Simulation summary

With PBEsol, we obtain for RhMn$_{3}$Ti$_{4}$ (P4/mmm, tetragonal) a reflectance (589 nm) of 61.95 %, a real part of the complex refractive index at 193 nm of 0.751 and an extinction coefficient k at 193 nm of 2.549.